r²SCAN gives the niobium–scandium complex (Nb(Zr)–Sc(Zr)) in m-ZrO2 (charge state 0) a Bader charge of one O atom 4.0 Å from the defect center of -1.36 e and a Bader charge of one O atom 4.1 Å from the defect center of -1.34 e. DFT-LDA gives polar orthorhombic (Pca21) ZrO2 with Al on 3.12% of the cation sites and H on 1.56% of the anion sites (stress-free, one quasi-random Zr31AlO63H cell, uniform polarization reversal through the tetragonal structure) (remark: not checked against measurements) a switching barrier Eb of 37.0 meV per formula unit, a ΔE between final and initial polarization states, E_final − E_initial, with dopants kept on their original sites of 14.6 meV per formula unit and a ferroelectric polarization Ps along c, half of the total reversal 2P_s of 54.3 μC/cm2. HSE06 on r2SCAN geometries gives an In atom (bonded to 6 O; 3.81 Å from the defect) at an O vacancy (charge +2; the missing O was bonded to 3 In and 1 Ga; nearest metals In at 2.0 Å, In at 2.0 Å, Ga at 2.2 Å, In at 2.6 Å and Ga at 3.7 Å) in amorphous ternary oxide containing indium and gallium in a mole ratio of 3 to 1 (remark: such values missed their lab check, which had only other elements; a learned potential made the glass) a quadrupole coupling constant C_Q of ¹¹⁵In of 173 MHz. r2SCAN ΔSCF on r2SCAN+rVV10 geometries gives a C atom (bonded to H and 2 C, and to Rh of the surface; one of 4 alike) of intact adsorbed CpH on bare Rh(111) (coverage 1.01 per nm²) (remark: not checked against measurements) a core-level C 1s binding-energy shift (relative to C bonded to H and 2 C in gaseous CpH, a mean over 4 such atoms, after adding the adsorbate-free surface's work function) of -1.33 eV, an initial-state part of the C 1s shift (relative to C bonded to H and 2 C in gaseous CpH, a mean over 4 such atoms, after adding the adsorbate-free surface's work function) of 1.75 eV and a final-state (screening) part of the C 1s shift (relative to C bonded to H and 2 C in gaseous CpH, a mean over 4 such atoms, after adding the adsorbate-free surface's work function) of -3.08 eV.